Hf2Zn3Ga (space group Pmm2, orthorhombic), Sn_Zn (next to 2 Ga and 1 Zn), 1/18 substitution
functional: DFT-HSE06
density of states within about 0.4 eV of the Fermi level: 0.323 states/eV per atom

Ni3AuIn2 (space group P-6m2, hexagonal), Au_In⁰ (9-fold site), 36-atom host supercell
functional: TM
density of states within about 0.4 eV of the Fermi level: 0.883 states/eV per atom

FeAlSi (space group I4mm, tetragonal), Fe_Al⁰, 27-atom host supercell
functional: DFT (LDA)
density of states within about 0.4 eV of the Fermi level: 0.448 states/eV per atom
spin polarisation near the Fermi level: -17.50 %
net spin moment of the cell: 8.428 μB
largest spin moment on one atom: 1.571 μB

MgZnPt6 (space group Fm-3m)
functional: OFR2
density of states within about 0.4 eV of the Fermi level: 0.760 states/eV per atom
energy of mixing from MgPt3 and ZnPt3 in the Pm-3m structure: 2.351 meV/atom

Bi2CuO4 (space group I4/mmm), In substituting for Cu, 1 in 5
functional: DFT-HSE06
density of states within about 0.4 eV of the Fermi level: 0.064 states/eV per atom

L12 TaCo3 (space group Pm-3m, cubic), Mo_Ta, 1/8 substitution
functional: SCAN+rVV10
density of states within about 0.4 eV of the Fermi level: 0.740 states/eV per atom

Pd4NiCu3 (space group P4/mmm)
functional: DFT-PBEsol
density of states within about 0.4 eV of the Fermi level: 1.002 states/eV per atom
spin polarisation near the Fermi level: -32.40 %
largest spin moment on one atom: 0.883 μB

Hf2Ti3Al2C3 (space group R-3m, rhombohedral), Ta_Ti (3-fold site), 1/12 substitution
functional: DFT-PBEsol
density of states within about 0.4 eV of the Fermi level: 0.324 states/eV per atom

MnAl10Au2 (space group P1, triclinic), closely spaced dopants
functional: PBEsol+SOC
density of states within about 0.4 eV of the Fermi level: 0.467 states/eV per atom
net spin moment of the cell: 1.489 μB
largest spin moment on one atom: 1.498 μB
largest orbital moment on one atom, in size: 0.021 μB

Ga5AlSn (space group P4/mmm, tetragonal), C_i⁰, 28-atom host supercell
functional: DFT-r2SCAN
density of states within about 0.4 eV of the Fermi level: 0.394 states/eV per atom

TiNb7Al4C4 (space group P3m1, trigonal)
functional: vdW-DF3-opt1
density of states within about 0.4 eV of the Fermi level: 0.381 states/eV per atom

Zr2TaWC4 (space group P2/m, monoclinic), Ta_W⁰, 32-atom host supercell
functional: r2SCAN+SOC
density of states within about 0.4 eV of the Fermi level: 0.280 states/eV per atom

Sc6PtSe2 (space group P-62m, hexagonal), Pt_Sc⁰ (4-fold site), 27-atom host supercell
functional: optB88-vdW
density of states within about 0.4 eV of the Fermi level: 0.936 states/eV per atom

Sc2Co3Ga (space group R-3m, rhombohedral), Zr_Sc, 1/8 substitution
functional: PBEsol+SOC
density of states within about 0.4 eV of the Fermi level: 1.213 states/eV per atom

La2NiZn3 (space group Pmm2), Cd substituting for Zn (next to 1 Ni and 2 Zn), 1 in 12
functional: BEEF-vdW
density of states within about 0.4 eV of the Fermi level: 0.872 states/eV per atom

Ca2ScRh7P3 (space group I-4m2)
functional: vdW-DF2
density of states within about 0.4 eV of the Fermi level: 0.602 states/eV per atom